DFT results

Ba_Sr in cubic perovskite SrTiO₃ (site fraction 1/8) was studied in evGW0@r2SCAN, where its calculated largest gap near E_F equals 3.103 eV and its calculated electronic gap between occupied and empty levels equals 3.103 eV. Measurements on undoped SrTiO3 (cubic perovskite, Pm-3m) find a band gap of 3.2 eV. The (100) surface of FrNa2AsS4 (I-42m) (3.6 Å film) was studied in HISS, where its E_vac − E_CBM equals 2.95 eV.